compound & theory & result & experiment \\
\hline
zircon-type thulium phosphate & r2SCAN, harmonic & highest Γ-point phonon frequency including LO-TO splitting 1195 cm^-1 & - \\
D03-ordered triiron aluminide & vdW-DF3-opt2 & local spin moment on Fe 2.37 Bohr magnetons & ordered moment 1.46 μB (D03, for Fe, 298 K, A site, neutron diffraction) \\